DFT results

compound & symmetry & method & cell volume per atom [Å^3/atom] \\
\hline
AgTaSi2Se6 & P-31c, No. 163 & r2SCAN+rVV10 & 24 \\